CH7P7O4 (space group Pc, no. 7), at 1.5 GPa
functional: LDA
computed lowest direct band-gap energy E_dir: 1.282 eV

Ni6Pd2Sn3Sb (space group Pmm2), +1% uniaxial strain along [001]
functional: r²SCAN+rVV10
volume per atom: 15.9 Å3/atom

Cu3PS4 (space group P-43m, no. 215)
functional: PBEsol
a-axis length: 5.116 angstrom
D_calc: 4.339 g cm⁻³
avg. NN distance r_NN: 2.164 angstrom

MgTi4Co5 (space group P4/mmm, no. 123)
functional: SevenNet-0 (machine-learned potential)
K_0: 146 GPa

Al4B2N4AsP (space group Cm, no. 8)
functional: r²SCAN+D3(BJ)-ATM
remark: without LO-TO splitting
highest optical phonon frequency at Γ: 800 cm-1

Eu4Sb2O (space group I4/mmm, no. 139), +0.8% biaxial strain in the (001) plane
functional: SevenNet-l3i5 (machine-learned potential)
volume per atom: 29.1 Å3/atom

Ti7Ni (space group Im-3m)
functional: MEAM (force field)
volume per atom: 16.6 Å3/atom

Ga6AlN3P4 (space group R3m, no. 160)
functional: PBEsol
heat of formation: -0.30 eV per atom

NaLaTi2O6 (space group P4/mmm)
functional: SCAN
remark: doubtful
electron band mass: 0.66 m0

LiZrCoSi (space group F-43m, no. 216)
functional: HSEsol
computed band gap E_g: 1.84 eV

Zr2Pt2GaAl (space group P-6m2, no. 187), +2.25% shear strain between [1-100] and [0001]
functional: r2SCAN
avg. NN distance r_NN: 2.704 angstrom
d_min(Zr–first shell): 2.945 angstrom
distance from Zr to its farthest first-shell neighbor: 3.015 angstrom

Ti6MnCo (space group Pmmm, no. 47)
functional: r2SCAN
average DOS within approximately ±0.4 eV of the Fermi level: 1.157 states/eV per atom
energy difference ΔE with respect to the I4/mmm ordered configuration: -2.818 meV atom⁻¹

FeRh2Al3 (space group P4/mmm, no. 123), +5.4% shear strain between [100] and [001]
functional: LDA
average DOS within approximately ±0.2 eV of the Fermi level: 0.532 states/eV per atom

PdGaCl6 (space group P-1)
functional: PBEsol
average DOS within approximately ±0.2 eV of the Fermi level: 0.618 states/eV per atom

Cs4Ca2Cl4IBr3 (space group Amm2), +1% uniaxial strain along [010], other dimensions held
functional: LDA
computed band gap E_g: 4.08 eV

CaMgCu4O6 (space group Pmm2, no. 25)
functional: PET-OMat-S (machine-learned potential)
K_0: 83 GPa

W5V3 (space group Cmmm)
functional: LAK
remark: doubtful
extinction coefficient k at 589 nm: 3.571

W3MoSi2 (space group Fmm2, no. 42)
functional: TM
remark: doubtful: it includes the strain energy of another functional's geometry
heat of formation: -0.30 eV per atom

SrCaFeGeO6 (space group P4_2/mmc, no. 131)
functional: TM
remark: doubtful: it includes the strain energy of another functional's geometry
heat of formation: -2.22 eV per atom

MnFe3Pt (space group I4mm)
functional: PBEsol+DMFT
maximum PM-phase persistent d-shell moment: 3.270 μB
largest instantaneous d-shell magnetic moment: 3.500 μB

Nb2MoPt (space group P4/mmm, no. 123)
functional: MACE-MPA-0 (machine-learned potential)
Voigt–Reuss–Hill shear modulus: 61.81 GPa
E_Hill: 169.0 GPa
stiffness matrix element C11: 317.8 GPa
stiffness matrix element C12: 190.0 GPa
stiffness matrix element C13: 162.5 GPa
stiffness matrix element C33: 262.4 GPa

NbCo3NiAg (space group R3m, no. 160)
functional: HSE06
magnetic moment per atom: 0.82 μB per atom

Ba3SrFe2Se9 (space group P3m1, no. 156), at 1.5 GPa
functional: HSE06
remark: not the ground state
magnetic moment per atom: 0.01 μB per atom

Ti2SnSiO8 (space group Imm2, no. 44)
functional: PBEsol
hole effective mass (harmonic mean over directions): 1.738 m0